DFT results

Crystal, Space group, Case, Method, Result, lab value
FeNiCu2, P4mm, -, PBEsol, lowest optical phonon at the zone centre (negative if imaginary) 143.0 cm⁻¹, -
actinium sesquioxide, P-3m1, at 12 GPa, HSE06, lowest optical phonon at the zone centre (negative if imaginary) 92.46 cm⁻¹, -
CaZrO3, R3c, -, PBEsol, lowest optical phonon at the zone centre (negative if imaginary) 176.4 cm⁻¹; mean electronic relative permittivity 4.526; long-wavelength refractive index (mean over directions) 2.127; birefringence (extraordinary less ordinary index) -0.044, "CaZrO3 (orthorhombic perovskite, Pnma): refractive index = 2.05 (at 589 nm, least principal value)"
Al2SnSe, I-42d, +3% biaxial strain in the (110) plane, r2SCAN, lowest optical phonon at the zone centre (negative if imaginary) 74.75 cm⁻¹, -